First-principles data

## amorphous InGaZnO4 of low density (5.53 g/cm³), O atom (neighbours Ga at 1.77 Å (which has 4 O), Zn at 1.91 Å (4 O), Zn at 1.94 Å (5 O)), defect-free, quenched sample 2, 1 eV broadening, energy scale calibrated to ZnO's measured peak
LAK with a full core hole on r2SCAN geometries results
remark: such values missed their lab check; a learned potential made the glass
O K-edge XANES onset energy at σ = 0.25 Mb: 532.01 eV
O K-edge absorption centroid position in the 528–548 eV window: 538.41 eV
O K-edge XAS peak position (1st of 2 peaks): 535.3 eV
O K-edge absorption peak energy (2nd of 2 peaks): 537.4 eV